Computed values

| crystal | case | theory | remark | result |
|---|---|---|---|---|
| fourth transition state in the aqueous cleavage of the In-As bond of In(OH)2(H2O)-AsH2 (a cluster model of InAs) by water (helped by NH3) | 3 further explicit waters, etchant at 1 mol/L, a path on which the metal first binds the new group; at this point: In-As breaks | ωB97M-V/SMD//B3LYP-D4 | - | Wiberg bond index of the In–As bond to the leaving group 0.17; IAO net charge q(In) of the central atom 1.53 e; IAO partial charge of the leaving arsenic atom 0.17 e |
| h-BN-like AlN with 33.3% In substitution on the cation sublattice, layers constrained to be planar | lattice-matched in plane to wurtzite (0001), biaxially strained by -1%, one SQS supercell (Al₃₂In₁₆N₄₈) | HSE06 on r2SCAN+rVV10 geometries | this method missed its lab check | calculated Eg (counting any defect levels) 3.11 eV |
| amorphous oxide with a metal composition of In:Ga:Zn = 2:1:1 | In atom (bonded to 4 O at 2.05 to 2.15 Å), defect-free, melt-quenched sample 5 | r²SCAN | such values missed their lab check, which had only other elements; a learned potential made the glass | ¹¹⁵In NQCC (C_Q) 369 MHz; asymmetry parameter η of the electric field gradient tensor 0.40 |
| gas-phase reaction Al(MeCp)Cl2 → Al(MeCp)Cl + Cl | - | ωB97M(2)//PBE0-D3(BJ) | not checked against measurements | ΔHr(T = 298 K) 473.1 kJ mol⁻¹ |